1. gas-phase reaction SiMe3Et → SiMe3 + Et: ωB97M-V//PBE0-D3(BJ) DH_298 (bond dissociation enthalpy) 376.0 kJ mol⁻¹, Gibbs free energy of reaction at 298 K and 1 bar 320 kJ mol⁻¹, Gibbs free energy of reaction at 500 K and 1 bar 282 kJ mol⁻¹, Gibbs free energy of reaction at 700 K and 1 bar 244 kJ mol⁻¹
2. the gas-phase reaction InH3(NMe3) → InH3 + NMe3: a collision-limit estimate on ωB97M(2)//PBE0-D3(BJ) (remark: not checked against measurements) log₁₀ of the upper-bound high-pressure-limit rate coefficient in s⁻¹ at 200 °C 6.8, log₁₀ of the upper-bound high-pressure-limit rate coefficient in s⁻¹ at 300 °C 8.6, log₁₀ of the upper-bound high-pressure-limit rate coefficient in s⁻¹ at 400 °C 9.8
3. germanium-doped ZrO2 in the polar Pca2_1 phase, Ge on 6.25% of cation sites, (111) film with ε_xx = ε_yy = +1% in the film plane, one quasirandom Zr30Ge2O64 supercell, monodomain, index 1 for the long axis, index 3 for the polarization direction relative to fluorite: r²SCAN+rVV10 (remark: not checked against measurements) elastic modulus C11 277 GPa, elastic modulus C22 365 GPa, elastic modulus C33 373 GPa, elastic modulus C23 127 GPa, elastic modulus C13 83 GPa, elastic modulus C12 106 GPa
4. amorphous SiO2 with 4.1 OH/nm², dicarbonyl(cyclopentadienyl)(ethyl)ruthenium adsorbed on a full inhibitor layer of (dimethylamino)trimethylsilane (bound by SiMe3(NMe2) + H* → SiC3H9* + C2H7N; 2.8 per nm²), less one molecule per cell,, 1.45 nm² surface unit cell: transition-state theory on optB88-vdW//r²SCAN+rVV10 (remark: not checked against measurements; one patch of a glass that a learned potential made; the slab has a lower form; with estimated vibrations) Arrhenius activation energy of molecular desorption at 250 °C 0.83 eV, 150 °C rate constant for desorption as the intact molecule, as log10(k/s⁻¹) 8.0, 250 °C rate constant for desorption as the intact molecule, as log10(k/s⁻¹) 9.9, 350 °C rate constant for desorption as the intact molecule, as log10(k/s⁻¹) 11.2